Q: What does PBEsol give for AcLuS3 in Cmcm (at the lattice parameters of AcLuSe3)?
A: The theoretical smallest direct gap is 1.488 eV.

Q: What does r²SCAN+rVV10 give for Ti3TaMoAl in I4/mmm?
A: The density of states within about 0.4 eV of the Fermi level is 1.185 states/eV per atom.

Task: estimate the r2SCAN result for MgZnSe2 in P-4m2 (applied [100]–[001] shear of +2.25%).
Answer: energy relative to the unstrained cell 1.175 meV/atom and shear stress 0.685 GPa

Task: estimate the HSE06+D3(BJ) result for P2Se in P21/m (+1.5% biaxial strain in the (001) plane, other dimensions held).
Answer: theoretical band gap 0.5 eV

Q: What does HSE06 give for Bi4Se3O4 in Amm2 (-3.6% equibiaxial strain in (010), other strain components zero) (remark: without LO-TO splitting)?
A: The highest zone-center phonon frequency is 450 cm-1.

Q: What does MACE-MPA-0 (machine-learned potential) give for Zr4PtAg in P4/mmm?
A: The lowest optical phonon at the zone centre (negative if imaginary) is 69.38 cm⁻¹.

Task: estimate the PET-MAD-S 1.6 (machine-learned potential) result for Si3GeC6 in Cm.
Answer: volume 10 Å³/atom

Task: estimate the PET-OMat-S (machine-learned potential) result for Au5SiP in P4/mmm.
Answer: lowest optical phonon at the zone centre (negative if imaginary) -62.45 cm⁻¹

Q: What does HSE06+D3 give for BaSeSO6 in R3 (+0.8% isotropic strain within the (0001) plane)?
A: The strain normal to the (0001) plane is -0.251 %.

Task: estimate the r2SCAN result for CaSe3 in Pc.
Answer: bulk modulus 36 GPa

Q: What does HSE06 give for CdHgZn4S6 in P3m1 (remark: without LO-TO splitting)?
A: The highest zone-center phonon frequency is 336 cm-1.

Q: What does r2SCAN give for Si3Ge2Sn in I-4m2 (under 2 GPa pressure)?
A: The lowest optical phonon at the zone centre (negative if imaginary) is 67.86 cm⁻¹, the mean lattice thermal conductivity at 300 K is 30.42 W/(m K), the lattice thermal conductivity across the c axis at 300 K is 35.70 W/(m K) and the mean lattice thermal conductivity at 300 K with a single isotope of each element is 33.98 W/(m K).